Simulation summary

| formula | symmetry | theory | average volume per atom [Å³ per atom] |
|---|---|---|---|
| cubic SnV12GeSi2 | Fm-3 | PET-OMat-S (machine-learned potential) | 13.7 |
| tetragonal TiZrNb2O8 | I-42m | DFT (PBE) | 10.9 |
| CdFeCoSb2P6O24 | R3 | PET-OMat-S (machine-learned potential) | 13.1 |
| rhombohedral SnCdSb2 | R3m | DFT (PBE) | 36.3 |